Q: What does r²SCAN give for a Ga atom (bonded to 4 O; 2.78 Å from the defect) at interstitial H (charge -1; as a hydroxyl; nearest metals Zn at 2.6 Å, Zn at 2.6 Å, In at 2.7 Å, Ga at 2.8 Å and Ga at 3.1 Å) in low-density amorphous InGaZnO4 (4.75 g/cm³) (remark: such values missed their lab check; a learned potential made the glass; metals trap two of the electrons, and in HSE06 such forms are almost never as stable as charge +1)?
A: The ⁷¹Ga quadrupole coupling constant (C_Q) is 13.1 MHz and the electric field gradient asymmetry parameter is 0.56.